Calculated properties

r²SCAN gives La₆Al₂Sn (space group Immm) a net spin magnetic moment including spin–orbit interaction of 0.72 μB per formula unit.

r²SCAN gives Zr₆Co₂Sn (space group Immm) a net spin magnetic moment including spin–orbit interaction of 1.88 μB per formula unit.

r²SCAN+U gives W₄O₄(PO₄)₅ (space group Cc) a net spin magnetic moment including spin–orbit interaction of 0.98 μB per formula unit.

r²SCAN predicts that La₅Pb₃Se (space group P6₃/mcm) has a net spin magnetic moment including spin–orbit interaction of 1.09 μB per formula unit.